r2SCAN on HSE06 geometries run on diamond cubic Si [Fd-3m], Au on Si's site next to C on Si's site, charge -1, spin 1, about C3v symmetry, nucleus: Si with 4 Si at 2.36 Å, 7.69 Å from the atom with the most spin, mean of 6 alike finished: N↑ − N↓ in the atom's Voronoi cell = 0.015 electrons
ωB97X-D3(BJ) run on transition state of the gas-phase reaction MoOF4 + Si(OH)2(OSiH3)2 → Mo(OSi(OH)(OSiH3)2)(OH)F4, singlet path; second reactant: a molecular model of a geminal silanol; surface modeled: silica finished: imaginary frequency magnitude = 1380 cm-1, overall charge on the first reactant's atoms by Hirshfeld (stockholder) partitioning = 0.02 e
HSE06 run on wurtzite AlN with B on 16.7% of the cation sites, with the dopants filling adjacent basal planes in turn, stress-free, Al40B8N48 cell (remark: the same calculation in r2SCAN+rVV10 missed its lab check) finished: ε∞,⊥ = 4.21, ε∞,∥ = 4.34
harmonic transition-state theory on optB88-vdW//rev-vdW-DF2 run on the reaction MoO2I2* → MoO2I* + I* on Mo(110) precovered with 10.7 O per nm², 1.12 nm² cell (remark: the same calculation in rev-vdW-DF2 missed its lab check on clean surfaces' barriers; the layer rearranges into a higher form than its reference, and a lower one may exist; the layer has a lower arrangement that the search missed; the barrier may be far too high, as the path may not begin at the reactant's lowest pose; no saddle was found on the path) finished: lg(k_rev/s⁻¹) at 300 °C, site-normalised, unit coverages = 4.2
r2SCAN with a full core hole run on amorphous InGaZnO4 of low density (5.24 g/cm³), O atom (of a hydroxyl; neighbours In at 2.11 Å (which has 5 O), Zn at 2.17 Å (4 O), Zn at 2.19 Å (4 O); H at 0.973 Å; 0.97 Å from the defect) at interstitial H (charge +1; as a hydroxyl; nearest metals In at 2.6 Å, Zn at 2.7 Å, Zn at 2.7 Å, Zn at 2.7 Å and Ga at 3.3 Å) (remark: such values missed their lab check; a learned potential made the glass) finished: O K-edge onset energy relative to that of the same atom in the defect-free cell = 2.34 eV, shift of the intensity-weighted mean energy of the O K-edge absorption vs. the same atom with the defect absent = 0.92 eV
PBEsol run on monoclinic HfO2 [P21/c, No. 14], baddeleyite phase, a < b < c, β = 100°, equibiaxial tensile strain in the (100) plane, relaxed along the plane normal finished: average in-plane true stress at 0.8% biaxial strain = 3.27 GPa, average in-plane true stress at 2% biaxial strain = 7.84 GPa, average in-plane true stress at 3% biaxial strain = 11.1 GPa, average in-plane true stress at 4% biaxial strain = 13.9 GPa, average in-plane true stress at 5% biaxial strain = 15.4 GPa, average in-plane true stress at 5.2% biaxial strain = 15.3 GPa
HSE06-D3//r2SCAN+rVV10 run on CO adsorbed on amorphous SiO2 with 2.1 OSiMe3 and 2.1 OH per nm², coverage 0.69 per nm², intact (remark: not checked against measurements; one small patch, and a learned potential made the glass; the surface is metastable, as it has a lower form; at best metastable, as a reacted form is lower in r2SCAN+rVV10) finished: binding energy to the surface (negative if bound) = -0.22 eV
LAK on r2SCAN geometries run on amorphous In-Zn oxide (In:Zn = 1:1), O atom (bonded to 4 Zn; 3.24 Å from the defect) at interstitial H (charge +1; as a hydroxyl; nearest metals Zn at 2.3 Å, Zn at 2.5 Å, In at 2.6 Å, Zn at 2.9 Å and In at 2.9 Å) (remark: such values missed their lab check; a learned potential made the glass; the sign means little, as η is near 1) finished: ¹⁷O NMR quadrupolar coupling parameter C_Q = 1.88 MHz
B3LYP-D4/C-PCM run on the fourth transition state in the aqueous oxidation of the In-P bond of In(OH)2(H2O)-PH2 (a cluster model of InP) by H2O2, 3 further explicit waters, etchant at 1 mol/L, multistep oxidation; at this point: In-O forms finished: interatomic distance r(In-P) for the bond to the departing group = 2.537 Å, imaginary frequency magnitude = 57 cm-1, length of the partially formed In-O bond = 3.024 Å, angle between the incoming and leaving groups at the reaction center = 73 deg
LAK on r2SCAN geometries run on amorphous Ga2O3, Ga atom (neighbours O at 1.82, 1.88, 1.89 and 1.92 Å; nearest metal Ga at 3.15 Å; 4.19 Å from the defect) at an O vacancy (charge +1; the missing O was bonded to 3 Ga; nearest metals Ga at 1.8 Å, Ga at 1.8 Å, Ga at 2.8 Å, Ga at 3.1 Å and Ga at 3.6 Å) (remark: a learned potential made the glass; this form is never the stable one in HSE06) finished: Ns↑ − Ns↓ in the atom's PAW sphere = 0.003 electrons, p-electron spin moment of the atom within its PAW sphere = 0.003 electrons, d-orbital spin population in the atom's PAW sphere = 0.001 electrons
ωB97M-V//ωB97X-D3(BJ) run on gaseous SiH2(NsBu2), name: (di-sec-butylamido)dihydridosilicon finished: change in cation energy upon geometry optimization from the neutral structure = -0.86 eV, energy of the optimised anion relative to the vertically formed anion = -0.76 eV
HISS run on an O vacancy with added F near the interface of amorphous Al2O3 on amorphous SiO2, 1.2 Å into the amorphous Al2O3 from interface 1 (remark: one site in one model; a nearby site is lower; a lower state of another sort isn't counted; includes a wider rearrangement of the stack; a lower structure may be missing; not checked against measurements) finished: reaction energy for defect passivation using F2 molecules as source or sink of atoms, Fermi level at the middle of the amorphous Al2O3 band gap (exothermic negative) = -5.56 eV, passivation reaction energy at the midgap Fermi level of amorphous Al2O3, HF consumed and 1/2 H2 formed (negative if exothermic) = -2.52 eV
r2SCAN+rVV10 run on zinc blende AlN with Y on 8.33% of the cation sites, stress-free, one quasi-random Al44Y4N48 cell (remark: not checked against measurements) finished: a-axis lattice parameter = 4.438 Å
optB88-vdW//rev-vdW-DF2 run on reaction Ru(dmbd)* + O* → Ru(CH3C(CH)C(CH2)CH3)* + OH* on Ru(0001), dmbd: 2,3-dimethylbutadiene (remark: this method puts whole depositions too far uphill) finished: reaction energy relative to isolated adsorbed species, without coadsorbate interactions = 0.66 eV
r2SCAN+rVV10//rev-vdW-DF2 run on CH3CH2OH(ads) → CH3CH2O(ads) + H(ads) on Ir(111) at a F precoverage of 11.6 nm⁻², periodic surface cell of 1.03 square nanometres (remark: not checked against measurements) finished: reaction energy relative to isolated adsorbed species, without coadsorbate interactions = 0.82 eV
scalar-relativistic CCSD(T) run on free pair of neutral hydrogen and bismuth atoms, lowest state found, E(AB) − E(A) − E(B) (remark: not checked against measurements; lacks spin-orbit coupling, which matters here) finished: interaction energy at a separation of 1.1 Å = 6.307 eV, interaction energy at a separation of 1.2 Å = 2.842 eV, interaction energy at a separation of 1.3 Å = 0.606 eV, interaction energy at a separation of 1.4 Å = -0.805 eV, interaction energy at a separation of 1.5 Å = -1.657 eV